Calculated properties

DFT-PBEsol predicts that niobium incorporated on the gallium sublattice in β-Ga2O3 in C2/m, monoclinic (Ga_oct site, defect charge +2) has an on-site force constant of Nb (softest direction) of 23.5 eV/Å², an on-site force constant of Nb (intermediate direction) of 27.3 eV/Å² and an on-site force constant of Nb (stiffest direction) of 33.6 eV/Å².
DFT-r2SCAN gives niobium incorporated on the carbon sublattice in 3C-SiC (defect charge +1, Nb relaxes away from the ideal site) an on-site force constant of Nb (softest direction) of 16.6 eV/Å², an on-site force constant of Nb (intermediate direction) of 33.7 eV/Å² and an on-site force constant of Nb (stiffest direction) of 33.7 eV/Å².